[r²SCAN] low-density a-InGaZnO4 (ρ = 5.53 g/cm³), Ga atom (bonded to 5 O; 3.73 Å from the defect) at an O vacancy (charge 0; the missing O was bonded to 1 Ga and 3 Zn; nearest metals Zn at 1.7 Å, Ga at 1.8 Å, Zn at 2.2 Å, Zn at 3.3 Å and Zn at 3.5 Å) (remark: such values missed their lab check; a learned potential made the glass): quadrupole coupling C_Q of ⁷¹Ga = -10.6 MHz, field-gradient asymmetry η = 0.49
[r²SCAN] amorphous Ga2O3, Ga atom (bonded to 4 O; 2.95 Å from the defect) at interstitial H (charge -1; as a hydroxyl; nearest metals Ga at 2.6 Å, Ga at 2.6 Å, Ga at 2.8 Å, Ga at 2.9 Å and Ga at 3.1 Å) (remark: such values missed their lab check; a learned potential made the glass; metals trap two of the electrons, and in HSE06 such forms are almost never as stable as charge +1; includes a lasting rearrangement of the glass; the sign means little, as η is near 1): quadrupole coupling C_Q of ⁷¹Ga = -23.1 MHz, field-gradient asymmetry η = 0.90